Within PBEsol, the neutral Si_Ge defect in orthorhombic ordered Sn₀.₂₅Ge₀.₁₂₅Si₀.₆₂₅ (space group Pmm2) (32 atoms per supercell) is found to have a theoretical gap between filled and empty levels of 0.058 eV. Within rev-vdW-DF2, triclinic Te₈I (space group P1) (pair in the close arrangement) is found to have a theoretical gap between filled and empty levels of 0.062 eV. Within mBJ, the P_C defect in hexagonal aluminum monoxycarbide (space group P6̄m2) (substitution level 1/8) is found to have a theoretical gap between filled and empty levels of 0.997 eV. Within r2SCAN, the neutral Pᵢ defect in trigonal GaAlNP (space group P3m1) (biaxial ε_∥ = +0.8% on (0001), 32 atoms/cell) is found to have a theoretical gap between filled and empty levels of 0.021 eV. Within HSE06, In substituting for Pb in rock-salt PbSe (space group Fm-3m) (1 in 16) is found to have a theoretical gap between filled and empty levels of 0.000 eV, a net spin moment of the cell of 1 μB and a largest spin moment on one atom of 0.257 μB. The In_Zn defect (site 5 of 6) in monoclinic Zn₆S₅Te (space group Cm) (substitution level 1/12) was studied in LDA, where its theoretical gap between filled and empty levels equals 0.000 eV. hexagonal strontium indium lead arsenide (Sr₃In₆PbAs₅) (space group P6̄2m) (intermediate pair) was studied in HSEsol, where its theoretical gap between filled and empty levels equals 0.000 eV. Within PBEsol, a neutral Ge-on-Mg antisite in MgGeN2 (space group P3m1) (under +1.6% of biaxial strain in the (0001) plane (on the ordered crystal's own axes), 36-atom cell) is found to have a theoretical gap between filled and empty levels of 0.000 eV. Within HSEsol, the neutral V_Ge defect (site 5 of 9) in monoclinic ordered Ge₀.₉Si₀.₁ (space group Cm) (30 atoms per supercell) (remark: doubtful: the moment doesn't fit the electron count, so bands are partly filled on this k-mesh) is found to have a theoretical gap between filled and empty levels of 0.000 eV, a net spin moment of the cell of 1 μB and a largest spin moment on one atom of 0.125 μB. The neutral V_Te defect (next to 6 Bi) in trigonal GeBi₂Sb₂Te₇ (space group P3̄m1) (36 atoms per supercell) was studied in HSE06, where its theoretical gap between filled and empty levels equals 0.192 eV. The neutral W_S defect in tungstenite (tungsten disulphide) (space group P6₃/mmc) (24 atoms per supercell) was studied in LDA, where its theoretical gap between filled and empty levels equals 0.000 eV. Within LDA, a neutral H interstitial in Ge2Si3 (space group R-3m) (30-atom cell) is found to have a theoretical gap between filled and empty levels of 0.000 eV. Within PBE+D3(BJ), the neutral Ga_Te defect (next to 3 In) in hexagonal ordered In₀.₅Ga₀.₅Te (space group P6̄m2) (32 atoms per supercell) is found to have a theoretical gap between filled and empty levels of 0.000 eV. The neutral V_C defect (4-fold site) in trigonal Si₃CGe₂ (space group P3m1) (36 atoms per supercell) was studied in AM05, where its theoretical gap between filled and empty levels equals 0.000 eV. Within LDA, trigonal zinc indium sulfide (Zn₃In₂S₆) (space group P3m1) is found to have a theoretical gap between filled and empty levels of 0.164 eV. Within PBE+D3(BJ), the P_Te defect in hexagonal InGaSeTe (space group P6̄m2) (substitution level 1/8) (remark: doubtful: the moment doesn't fit the electron count, so bands are partly filled on this k-mesh) is found to have a theoretical gap between filled and empty levels of 0.000 eV. Sb substituting for Sn (site 1 of 2) in Sn2Si3Ge5 (space group Cm) (1 in 6) was studied in PBE, where its theoretical gap between filled and empty levels equals 0.000 eV. Ag substituting for Hg (next to 3 Se and 1 Te) in Hg2SeTe (space group R3m) (1 in 14) was studied in mBJ, where its theoretical gap between filled and empty levels equals 0.000 eV. The neutral V_Sb defect (next to 1 Al and 3 Ga) in trigonal gallium aluminum antimonide (GaAl₂Sb₃) (space group P3m1) (24 atoms per supercell) was studied in HSE06+D3(BJ) (remark: doubtful: the step to a band edge, which was taken from another method's bands, may not hold here), where its theoretical gap between filled and empty levels equals 0.000 eV. Within LDA, the S_Se defect (site 8 of 8) in triclinic cadmium mercury zinc selenide (Cd₅Hg₂ZnSe₈) (space group P1) (substitution level 1/16) is found to have a theoretical gap between filled and empty levels of 0.078 eV. The Ga_Ge defect in rhombohedral ScGeSbTe₄ (space group R3m) (substitution level 1/4) was studied in rev-vdW-DF2, where its theoretical gap between filled and empty levels equals 0.000 eV. Within optB86b-vdW, trigonal MoSTe (space group P3̄m1) (biaxially strained by -0.8% in the ordered crystal's own (0001) plane) is found to have a theoretical gap between filled and empty levels of 0.052 eV. triclinic sodium scandium zinc arsenide (NaScZn₄As₄) (space group P1̄) was studied in revPBE, where its theoretical gap between filled and empty levels equals 0.000 eV. The neutral V_Si defect (site 2 of 3) in a sheet of Si₃H (32 atoms per supercell) was studied in PBE+D3, where its theoretical gap between filled and empty levels equals 0.000 eV.